r2SCAN gives Rb4HfSe4 in No. 121 a directionally averaged hole effective mass (harmonic mean) of 2.621 m₀. PBEsol gives beta-tridymite silicon(IV) oxide (+0.75% shear strain between [11-20] and [0001]) (remark: doubtful) a directionally averaged hole effective mass (harmonic mean) of 1.458 m₀. r2SCAN gives TaMn2B in No. 63 a B0 of 298 GPa. HSE06 predicts that HgZn3S2Se2 in No. 160 (+2% biaxial strain in the (0001) plane) has a calculated direct band gap of 1.193 eV, a total energy per atom referenced to zero strain of 6.100 meV atom⁻¹ and an average of the two in-plane principal stresses (tension taken as positive) of 2.215 GPa. MACE-MPA-0 (machine-learned potential) gives LaNiCd in No. 189 a formation energy of -0.3 eV per atom. MS2 predicts that InPtSi in No. 62 has a density of states N(E) averaged over approximately EF ± 0.4 eV of 0.307 states/eV per atom. r2SCAN gives Hf2ZnNi3Al2 in No. 156 a crystallographic density Dx of 9.255 g cm⁻³, an average nearest-neighbor distance ⟨dNN⟩ of 2.497 Å, a cell parameter a of 4.125 Å, a c-axis lattice parameter of 7.943 Å and an average of the 11 shortest interatomic distances from the Zn site of 2.678 Å. HSE06 gives CrCoPt2 in No. 123 (+3% biaxial strain in the (001) plane) (remark: doubtful: the cells may be in different spin or electronic states, so their differences needn't come from the stated change) a density of states N(E) averaged over approximately EF ± 0.2 eV of 0.621 states/eV per atom, a spin polarization around the Fermi energy of 8.74 %, a maximum site-projected spin moment of 3.544 μ_B, a total energy per atom referenced to zero strain of 77.63 meV atom⁻¹ and an average of the two in-plane principal stresses (tension taken as positive) of 4.683 GPa.